Calculated properties

crystal; symmetry; case; method; areal density of broken bonds [per nm²]; longitudinal elastic constant normal to the plane [GPa]
titanium aluminum carbide (Ti2AlC); P6_3/mmc, #194; (11-20) cleavage, MAX-phase structure, cut between atomic planes 1.53 Å apart, with Ti, Al and C outermost on both sides; DFT (r2SCAN); 33.1; 324